Simulation summary

r2SCAN+rVV10 predicts that InMe3 adsorbed on bare tetragonal SrTiO3(001), TiO2-ended (coverage 0.83 per nm², reacted: split into InCH3 (on O) and 2 × CH3 (on Ti), 2 In-C bonds opened) (remark: the real surface's reconstruction is left out) has a non-local van der Waals contribution to the adsorption energy of -0.49 eV.